DFT results

RPBE run on single Ti atom adsorbed on Mo(110) at a biaxial strain of −3% (remark: the same calculation in r2SCAN+rVV10 missed its lab check on metal adatoms) finished: adsorption energy from the free atom (negative if bound) = -4.675 eV
rev-vdW-DF2 run on Al adatom on bare MgO(100) (remark: the same calculation in r2SCAN+rVV10 missed its lab check on metal adatoms) finished: adsorption energy from the free atom (negative if bound) = -1.242 eV
r²SCAN+rVV10 run on a single Ag adatom on W(110) under 3% of biaxial tension (remark: this method missed its lab check on metal adatoms) finished: adsorption energy from the free atom (negative if bound) = -3.210 eV
DFT (PBEsol) run on lone Al adatom on an octahedrally coordinated (1T) PtS2 monolayer (remark: the same calculation in r2SCAN+rVV10 missed its lab check on metal adatoms; the adatom is metastable, as it's lower once it enters or rearranges the surface) finished: adsorption energy from the free atom (negative if bound) = -2.400 eV
RPBE run on N monomer on Ir(100) (remark: not checked against measurements) finished: adsorption energy from the free atom (negative if bound) = -4.868 eV
RPBE run on Sn monomer on Cu(100) (remark: the same calculation in r2SCAN+rVV10 missed its lab check on metal adatoms) finished: adsorption energy from the free atom (negative if bound) = -3.161 eV
rev-vdW-DF2 run on Zr single adatom on wurtzite-structure ZnO (10-10), no adsorbates (remark: the same calculation in r2SCAN+rVV10 missed its lab check on metal adatoms; the adatom is metastable, as it's lower once it enters or rearranges the surface) finished: adsorption energy from the free atom (negative if bound) = -5.830 eV
rev-vdW-DF2 run on single Mo adatom on monolayer h-BN under 1.5% of biaxial tension (remark: the same calculation in r2SCAN+rVV10 missed its lab check on metal adatoms) finished: adsorption energy from the free atom (negative if bound) = -0.268 eV